Computed values

We ran HISS on monoclinic Nb₂TaMo₅W in Cm (remark: doubtful: it includes the strain energy of another functional's geometry) and found that its mixing energy relative to Nb₂TaW₆ and Nb₂TaMo₆ in the C2/m structure is -8.025 meV/atom.

When monoclinic Nb₂TaMo₃W₃ in Cm is calculated with HISS (remark: doubtful: it includes the strain energy of another functional's geometry), the mixing energy relative to Nb₂TaW₆ and Nb₂TaMo₆ in the C2/m structure is -4.733 meV/atom.